{"formula": "OH-terminated amorphous SiO2 (4.1 OH nm⁻²)", "case": "tricarbonyl(trimethylenemethane)ruthenium adsorbed on a full inhibitor layer of benzoic acid (bound by PhCOOH + OH* → C7H5O2* + H2O; 3.4 per nm²), 1.45 nm² surface unit cell", "xc": "transition-state theory on r2SCAN+rVV10", "remark": "not checked against measurements; one patch of a glass that a learned potential made; the slab has a lower form; with estimated vibrations", "Arrhenius activation energy of molecular desorption at 250 °C [eV]": 0.49, "log10(A_des / s⁻¹) for molecular desorption at 250 °C": 17.6, "log10 of the molecular desorption rate constant in s⁻¹ at 150 °C": 11.7, "log10 of the molecular desorption rate constant in s⁻¹ at 250 °C": 12.8}
{"formula": "clean TiN(100)", "case": "tricarbonyl(trimethylenemethane)ruthenium adsorbed on a full inhibitor layer of dichlorodimethylsilane (bound by SiMe2Cl2 → SiC2H6Cl* + Cl*; 1.7 per nm²), less one molecule per cell,, 1.78 nm² surface unit cell", "xc": "transition-state theory on rev-vdW-DF2//r2SCAN+rVV10", "remark": "not checked against measurements; its electronic state is in doubt; with estimated vibrations", "Arrhenius activation energy of molecular desorption at 250 °C [eV]": 0.92, "log10 of the molecular desorption rate constant in s⁻¹ at 150 °C": 8.4, "log10 of the molecular desorption rate constant in s⁻¹ at 250 °C": 10.5, "log10 of the molecular desorption rate constant in s⁻¹ at 350 °C": 11.9}
{"formula": "Mo(110) + (2×1)-O(3-fold hollow) at θ = 1/2", "case": "MoCl5 adsorbed on a full inhibitor layer of (dimethylamino)trimethylsilane (bound by SiMe3(NMe2) → SiC3H9* + C2H6N*; 1.1 per nm²), 1.82 nm² surface unit cell", "xc": "transition-state theory on rev-vdW-DF2//r2SCAN+rVV10", "remark": "not checked against measurements; with estimated vibrations", "Arrhenius activation energy of molecular desorption at 400 °C [eV]": 2.17, "log10 of the molecular desorption rate constant in s⁻¹ at 250 °C": -3.3, "log10 of the molecular desorption rate constant in s⁻¹ at 400 °C": 1.4, "log10 of the molecular desorption rate constant in s⁻¹ at 550 °C": 4.4}
{"formula": "W(110) + (2×1)-O(3-fold hollow) at θ = 1/2", "case": "HfCl4 adsorbed on a full inhibitor layer of (dimethylamino)trimethylsilane (bound by SiMe3(NMe2) → SiC3H9* + C2H6N*; 1.2 per nm²), less one molecule per cell,, 1.70 nm² surface unit cell", "xc": "transition-state theory on r2SCAN+rVV10", "remark": "not checked against measurements; with estimated vibrations", "Arrhenius activation energy of molecular desorption at 250 °C [eV]": 2.15, "log10(A_des / s⁻¹) for molecular desorption at 250 °C": 17.2, "log10 of the molecular desorption rate constant in s⁻¹ at 150 °C": -8.4, "log10 of the molecular desorption rate constant in s⁻¹ at 250 °C": -3.5, "log10 of the molecular desorption rate constant in s⁻¹ at 350 °C": -0.1}
{"formula": "amorphous HfO2 with 6.7 OH per nm²", "case": "tris(cyclopentadienyl)lanthanum adsorbed on a full inhibitor layer of (dimethylamino)trimethylsilane (bound by SiMe3(NMe2) + H* → SiC3H9* + C2H7N; 2.5 per nm²), 1.19 nm² cell", "xc": "transition-state theory on rev-vdW-DF2//r2SCAN+rVV10", "remark": "not checked against measurements; one patch of a glass that a learned potential made; with estimated vibrations", "Arrhenius activation energy of molecular desorption at 250 °C [eV]": 0.82, "log10 of the molecular desorption rate constant in s⁻¹ at 150 °C": 7.7, "log10 of the molecular desorption rate constant in s⁻¹ at 250 °C": 9.6, "log10 of the molecular desorption rate constant in s⁻¹ at 350 °C": 10.9}
{"formula": "bare (0001) face of ruthenium", "case": "bis(ethylcyclopentadienyl)ruthenium adsorbed on a full inhibitor layer of phenol (bound by phenol → C6H5O* + ½ H2; 2.5 per nm²), less one molecule per cell,, 1.57 nm² surface unit cell", "xc": "transition-state theory on r2SCAN+rVV10", "remark": "not checked against measurements; with estimated vibrations", "Arrhenius activation energy of molecular desorption at 250 °C [eV]": 0.99, "log10(A_des / s⁻¹) for molecular desorption at 250 °C": 18.2, "log10 of the molecular desorption rate constant in s⁻¹ at 150 °C": 6.4, "log10 of the molecular desorption rate constant in s⁻¹ at 250 °C": 8.7, "log10 of the molecular desorption rate constant in s⁻¹ at 350 °C": 10.2}
{"formula": "a-Si3N4 with 4.3 F/nm² and 4.3 NH/nm²", "case": "(1-ethyl-1,4-cyclohexadiene)(ethylbenzene)ruthenium adsorbed, 1.16 nm² surface unit cell", "xc": "transition-state theory on HSE06-D3(BJ)//r2SCAN+rVV10", "remark": "not checked against measurements; crowded by its periodic images; one patch of a glass that a learned potential made; the slab has a lower form", "Arrhenius activation energy of molecular desorption at 250 °C [eV]": 1.00, "log10 of the molecular desorption rate constant in s⁻¹ at 150 °C": 6.4, "log10 of the molecular desorption rate constant in s⁻¹ at 250 °C": 8.7, "log10 of the molecular desorption rate constant in s⁻¹ at 350 °C": 10.3, "log10 of the molecular desorption rate constant in s⁻¹ at 450 °C": 11.3}